Computed values

CaMgSi2O6 glass, reaction Si-O + H2O → Si-OH + H-O of one molecule with one Si-O bond, single typical site, bond length 1.62 Å, target Si coordination: 4 O, leaving O coordination: 1 Si and 2 Ca, angles to the bond at O: 94°, 108° by r²SCAN+rVV10 (remark: not checked against measurements; a learned potential made the glass; other bonds change too; the search is unsure in glasses with a metal) -> reactant complex energy with respect to the isolated molecule and the empty glass -0.08 eV
amorphous 1:3:6 indium-gallium-zinc oxide, O atom (bonded to 2 In and 2 Zn; 2.82 Å from the defect) at interstitial H (charge +1; as a hydroxyl; nearest metals Zn at 2.4 Å, Zn at 2.5 Å, Zn at 2.6 Å, Zn at 2.8 Å and Zn at 2.9 Å) by r2SCAN meta-GGA (remark: such values missed their lab check; a learned potential made the glass; includes a lasting rearrangement of the glass) -> ¹⁷O quadrupole coupling constant (C_Q) 2.72 MHz, asymmetry parameter η of the electric field gradient tensor 0.69
amorphous 1:3:2 indium-gallium-zinc oxide, O atom (bonded to 2 Ga and 1 Zn at 1.84 to 1.97 Å) (the lower in coupling of 2 such), defect-free, melt-quenched sample 3 by r2SCAN meta-GGA (remark: such values missed their lab check; a learned potential made the glass) -> ¹⁷O quadrupole coupling constant (C_Q) 4.34 MHz, asymmetry parameter η of the electric field gradient tensor 0.52
beta-Ga2O3 (space group C2/m), C on O's site, charge +3, spin 1/2, on the O site with 3 Ga at a mean 1.91 Å, about C1 symmetry, nucleus: Ga with 4 O at 1.79 to 1.94 Å, 2.67 Å from the atom with the most spin by PBEsol on HSE06 geometries (remark: this charge is never the stable one) -> ⁶⁹Ga quadrupole coupling constant 35.9 MHz, integrated spin magnetization in the atom's Voronoi volume 0.009 electrons
atomic H adsorbed on β-Si3N4(0001) with 6.0 Si-H and 6.0 NH per nm², surface concentration 0.67E14 cm-2 by HSE06-D3//r²SCAN+rVV10 (remark: not checked against measurements) -> ΔE_ads (negative means binding) -0.05 eV, adsorption energy with respect to 1/2 H2(g) 2.21 eV
monoclinic zirconium(IV) oxide, H_i–V_Zr complex, charge -3, C1 symmetry, local vibrational mode: the 2nd highest of 2, a bend or wag of H across its bond to O by RPBE at r²SCAN's lattice (remark: the structure may be metastable in r2SCAN) -> ν_harm 981 cm⁻¹
LaCl3(10-10), reaction La(TMEDA)* + 3 Cl* → La vacancy + LaCl3(TMEDA)(g) (TMEDA = tetramethylethylenediamine) at a top La atom (originally bonded to 8 Cl), A = 1.96 nm² per surface cell by rev-vdW-DF2//r²SCAN+rVV10 (remark: not checked against measurements; a state may be metastable) -> energy cost of releasing the etch product from the surface into the gas phase 3.52 eV
pristine monoclinic HfO2(-111), F atom (in F5Mo; bonded to Mo; one of 2 alike) of the adsorbed product of the step MoF6 → MoF5* + F*, areal coverage of 0.76 per square nanometer by r²SCAN ΔSCF on r²SCAN+rVV10 geometries (remark: its lab check passed, but had no case like this; the product may have lower forms) -> F 1s XPS binding energy referred to the vacuum level of the surface before adsorption and calibrated to a single measured peak 689.87 eV
boron nitride (space group F-43m), N_i center, lowest-energy structure taken separately for each charge by r2SCAN meta-GGA (remark: not checked against measurements) -> (0/+) defect level above the top of the valence band 1.31 eV, pressure coefficient of the (+1/0) transition level relative to the valence band maximum 1 meV/GPa, pressure coefficient of the depth of the (+1/0) charge transition level below the conduction band edge 2 meV/GPa
the aqueous cleavage of the Si-N bond of Si(OH)3-N(SiH3)2 (a cluster model of silicon nitride) by H3PO4, 3 further explicit waters, etchant at 1 mol/L, associative path by ωB97M-V/C-PCM//B3LYP-D4 (remark: this method missed its lab check; the change with temperature is unreliable; ωB97M-V's Si-N barriers are far below those from measured etch rates) -> log₁₀(k_TST/s⁻¹) per bond (80 °C, [etchant] = 1 M) 0.5, log₁₀(k_TST/s⁻¹) per bond (160 °C, [etchant] = 1 M) 0.6
the gas-phase dissociative electron attachment e⁻ + HfCl3(SMe) → HfCl3⁻ + SMe by ωB97M-V//ωB97X-D3(BJ) (remark: not checked against measurements) -> thermochemical onset at 0 K 2.52 eV
reaction Ru(acac)3* → Ru(acac)2* + acac* on Ru(0001) precovered with 3.8 NH per nm², 1.59 nm² cell, acac: acetylacetonate by optB88-vdW//rev-vdW-DF2 (remark: the same calculation in rev-vdW-DF2 missed its lab check on clean surfaces' barriers; the barrier may be too high, as the path starts above the reactants' lowest state; any barrier to entering the layer is left out; DFT didn't follow the whole path) -> E_TS − E(gas-phase reactant) -1.68 eV
reaction SiH3Cl* → SiH3* + Cl* on Si-terminated ZrSi2(021) (axes c < a < b) by harmonic transition-state theory on optB88-vdW//rev-vdW-DF2 (remark: the same calculation in rev-vdW-DF2 missed its lab check on barriers; DFT didn't follow the whole path) -> log₁₀ of the forward rate constant k_f (s⁻¹) at 200 °C 10.4, log₁₀ of the forward rate constant k_f (s⁻¹) at 300 °C 10.7, log₁₀ of the forward rate constant k_f (s⁻¹) at 400 °C 10.9, log10 of the reverse rate constant in s⁻¹ at 300 °C, per site at unit coverages -1.6, log10 of the probability of reaction per surface impingement from the gas at 300 °C -1.0
the gas-phase dissociative ionization e⁻ + Ru(Me-amd)(CO)2 → Ru(CO)2 + Me-amd⁺ (rearranged) + 2 e⁻, Me-amd: N,N'-dimethylacetamidinato by ωB97M-V//ωB97X-D3(BJ) (remark: not checked against measurements) -> thermochemical onset at 0 K 12.19 eV
single Cu adatom on clean TiC(100) by r²SCAN+rVV10 (remark: this method missed its lab check on metal adatoms) -> ΔE_ads from the free atom (negative = exothermic) -2.616 eV
amorphous phase of InGaZnO4 (3 K/ps quench), O atom (bonded to 1 In, 1 Ga and 2 Zn at 1.87 to 2.18 Å), defect-free, melt-quenched sample 1 by HSE06 on r²SCAN geometries (remark: such values missed their lab check; a learned potential made the glass) -> ¹⁷O quadrupole coupling constant (C_Q) -2.53 MHz
bare Ru(0001) versus amorphous SiO2 with 4.1 OH per nm², initial uptake of TaCl5 with no inhibitor, precursor at 10 Pa by transition-state theory on rev-vdW-DF2//r²SCAN+rVV10 (no better than guessing on published processes) (remark: this method missed its lab check on sticking probabilities; first steps on ideal surfaces, not a film's selectivity; one patch of a glass that a learned potential made; the slab has a lower form; this approach missed its lab check on selectivity; uptake on Ru(0001) may be too high) -> decadic logarithm of the uptake rate ratio r(Ru(0001))/r(SiO2) at 250 °C 0.4, decadic logarithm of the uptake rate ratio r(Ru(0001))/r(SiO2) at 400 °C 0.8, decadic logarithm of the uptake rate ratio r(Ru(0001))/r(SiO2) at 550 °C 1.0
W(NtBu)2(NMe2)2 adsorbed on Si(100)-(2×1), with one OH and one H on each dimer, and every OH on the same side of the row, intact molecule, surface coverage 0.42 nm^-2 by ωB97M-V//r²SCAN+rVV10 (remark: not checked against measurements) -> ΔE_ads (negative means binding) -0.96 eV
Mo(C6H6)2 on an a-SiO2 surface with an OH density of 4.1 nm⁻², intact molecule, surface coverage 0.69 nm^-2 by r²SCAN+rVV10 (remark: one small patch, and a learned potential made the glass; the surface is metastable, as it has a lower form) -> shortest nonbonded Mo···H distance between adsorbate Mo and surface H 2.81 angstrom, largest adsorption-induced change in Mo-C bond length 0.029 angstrom
clean TiN(100) surface, reaction GaCl3 → GaCl2* + Cl*, slab cell with a surface area of 1.16 nm² by r²SCAN+rVV10 (remark: not checked against measurements; other bonds change too) -> energy change of reaction from isolated reactants to adsorbed products -3.52 eV
tantalum disilicide (space group P6222), Au diffusion via vacancies, substitutional on the Ta site, paired with V_Ta by r2SCAN meta-GGA -> net atomic charge of Au from Bader analysis, lowest-energy state -0.87 e, μ(Au) in the lowest-energy state 0.0 Bohr magnetons, relaxation volume in the lowest-energy state -0.8 Å^3, closest Au-Si contact in the lowest-energy structure 2.53 angstrom, closest Au-Ta contact in the lowest-energy structure 3.24 angstrom
tantalum(III) nitride (space group P-62m), interstitial F (F_i) diffusion, along the migration path, F displaces a host N atom and occupies its site by PBEsol on rescaled r²SCAN geometries (remark: not checked against measurements; a lower path may have been missed) -> migration barrier for 3D diffusion without ZPE correction 4.41 eV, ZPE-corrected 3D migration barrier (ZPE from r2SCAN) 4.40 eV
gaseous TaCl4(OSiMe3), name: tetrachloro(trimethylsiloxo)tantalum by ωB97X-D3(BJ) -> maximum Cl-Ta-O angle 114 deg
wurtzite AlN with 8.33% Ca and 8.33% Si on the cation sublattice, (0001) film, 0% biaxial strain, one Al40Ca4Si4N48 SQS, single-domain by DFT (PBEsol) (remark: not checked against measurements) -> elastic constant C11 331 GPa, elastic constant C12 128 GPa, elastic constant C13 109 GPa, elastic constant C33 307 GPa, elastic constant C44 96 GPa
interstitial Ge impurity in hydrogenated silicon carbonitride dielectric (amorphous SiCN:H, [H] = 39 at.%), q = 0, average of the lowest-energy sites of the cells by r2SCAN meta-GGA (remark: not checked against measurements; the glass is a bond-switching model) -> E_sol (ref. bulk Ge) 1.21 eV, dissolution energy with respect to a free Ge atom -2.67 eV
[Bi(H3SiO4)(H2O)7]²⁺ dissolved in water, dodecahedral, singlet, ligand bound by 1 O, protonated at O ×3; ligand, in any protonation state: silicate by ωB97M-V/SMD//B3LYP-D4 with no outer waters -> highest occupied molecular orbital (HOMO) energy -10.618 eV, E(LUMO) (may correspond to a diffuse state) 0.426 eV, continuum solvation energy -888.0 kJ/mol, dipole moment about the center of mass 13.67 D
tetragonal (P42/nmc) ZrO2 with Y on 6.25% of the cation sites, Ga on 6.25% of the cation sites and compensating vacancies on 3.12% of the O sites, stress-free, one quasi-random Zr28Y2Ga2O62 cell by r²SCAN+rVV10 -> average Born effective charge of Y 3.98 e, average Born effective charge of Zr 5.35 e, average Born effective charge of Ga 3.27 e, average Born effective charge of O -2.65 e
La-doped wurtzite GaN with La on 33.3% of cation sites, stress-free, Ga32La16N48 SQS supercell, one configuration, monodomain by r²SCAN+rVV10 -> piezoelectric tensor component e33 at fixed internal coordinates -1.01 C/m², internal-strain term of e33 2.06 C/m², clamped-ion C33 308 GPa
gas-phase dissociation Rh(allyl)(CO)3 → Rh(allyl)(CO)2 + CO by PBE0-D3(BJ)//ωB97X-D3(BJ) (remark: not checked against measurements) -> BDE at 0 K 0.50 eV
amorphous In-Ga-O with In:Ga = 1:5, Ga atom (neighbours O at 1.84, 1.85, 1.86 and 1.89 Å; nearest metal Ga at 3.28 Å; 3.02 Å from the defect) at interstitial H (charge 0; as unbonded H; nearest metals Ga at 2.2 Å, Ga at 2.9 Å, Ga at 3.0 Å, Ga at 3.1 Å and Ga at 3.1 Å) by HSE06 on r²SCAN geometries (remark: a learned potential made the glass; this method's Ga and In couplings were 30 to 70% too small in two measured radicals; the isotropic part lacks core polarization; this form is never the stable one in HSE06) -> isotropic component of the ⁶⁹Ga hyperfine coupling tensor -12.0 MHz, ⁶⁹Ga hyperfine tensor eigenvalue closest to zero -11.3 MHz, gallium-69 principal hyperfine parameter A of intermediate magnitude -12.3 MHz, principal value of A(⁶⁹Ga) with the largest magnitude -12.4 MHz
formation of Zn(CH3CH)(C2H5) and H2 from Zn(C2H5)2 and a free H atom via gas-phase abstraction by CCSD(T)//ωB97X-D3(BJ) -> ΔH_r(T = 298 K) -35.8 kJ/mol
4H-carborundum, Te_C center, polytype 4H, cubic (k) C lattice site, charge state q = +2 by r²SCAN + T-matrix (remark: not checked against measurements; the defect's scattering is probably a little low; a weak resonance can come from the cell's size) -> resonance frequency for phonon scattering 3.5 THz